Calculated properties

Crystal, Symmetry, Case, Method, Result
Ba3TiCo11As36, P-3, -, DFT (r2SCAN), mass per unit volume 7.05 g/cm3; formation energy ΔE_cp relative to the most competing phases 92 meV atom⁻¹; cohesive energy (E_coh) 3.61 eV atom⁻¹; total DOS at the Fermi energy 0.28 per eV per atom
KBa3SiS3, Pban, (010) surface, DFT (r2SCAN), surface formation energy 0.33 J/m2